Simulation summary

| compound | space group | theory | remark | result | experiment |
|---|---|---|---|---|---|
| TiGe₃O₈ | C2/m, #12 | MACE-MPA-0 (machine-learned potential) | - | heat of formation -2.1 eV/atom | - |
| cubic In₂CdS₄ | - | PBEsol | - | directionally averaged hole effective mass (harmonic mean) 0.932 m_e | hole mass = 0.3 m_e |
| MoTaC₂ | P4/mmm, #123 | PBEsol | without LO-TO splitting | top zone-centre optical mode 607 cm-1 | - |
| WSnTe₈ | P422, #89 | PET-OMat-S (machine-learned potential) | - | average volume per atom 35 Å3/atom | - |